{"formula": "Hf6NiGa2", "sg": "No. 189", "case": "-1.5% strain along the [0001] axis, no transverse cell relaxation", "xc": "DFT-LDA", "density of states within about 0.2 eV of the Fermi energy [states/eV per atom]": 1.043}